First-principles data

Calculations on the initial uptake of tetrakis(ethylmethylamido)hafnium after the inhibitor butanal (100 Pa; a layer with a one-molecule gap in each cell wherever it stays) on bare W(110) versus amorphous Si3N4 with 4.3 NH2 and 4.3 NH per nm² (precursor partial pressure 10 Pa) with transition-state theory on rev-vdW-DF2//r2SCAN+rVV10 (no better than guessing on published processes) (remark: this method missed its lab check on sticking probabilities; first steps on ideal surfaces, not a film's selectivity; one patch of a glass that a learned potential made; the slab has a lower form; this approach missed its lab check on selectivity; uptake on W(110) may be too high) yield a log10 of the uptake rate on W(110) over that on Si3N4 (150 °C) of -6.5, a log10 of the uptake rate on W(110) over that on Si3N4 (250 °C) of -5.7 and a log10 of the uptake rate on W(110) over that on Si3N4 (350 °C) of -5.2.